Calculated properties

V_O–2H complex near the interface of a-HfO2 on a-SiO2 (2.0 Å into the amorphous HfO2 from interface 1) was studied in TASK (remark: one site in one model; shallow levels aren't counted; the passivant doesn't stay bonded at the defect; the defect moves or rebonds away from this site), where its stable charge with the Fermi level at the VBM of amorphous HfO2 equals 4 e and its stable charge with the Fermi level at the CBM of amorphous HfO2 equals 0.00 e.